compound  space group  system  method  remark  result
beta-Ga2O3  C2/m  In on Ga's site next to a vacancy of O  DFT-HSE06  -  binding energy (positive if they attract) (In_Ga(0) + v_O(+2) → In_Ga–v_O(+2)) -0.04 eV; binding energy (positive if they attract) (In_Ga(0) + v_O(0) → In_Ga–v_O(0)) 0.28 eV
monoclinic hafnium oxide  P21/c  nearest-neighbor S_O–W_Hf pair  DFT-HSE06  a level of S_O–W_Hf may be missing  binding energy (positive if they attract) (S_O(+2) + W_Hf(+2) → S_O–W_Hf(+4)) -0.67 eV; binding energy (positive if they attract) (S_O(0) + W_Hf(+2) → S_O–W_Hf(+2)) 0.39 eV; binding energy (positive if they attract) (S_O(0) + W_Hf(+1) → S_O–W_Hf(+1)) 0.43 eV; binding energy (positive if they attract) (S_O(0) + W_Hf(0) → S_O–W_Hf(0)) 0.65 eV; binding energy (positive if they attract) (S_O(0) + W_Hf(-1) → S_O–W_Hf(-1)) 1.08 eV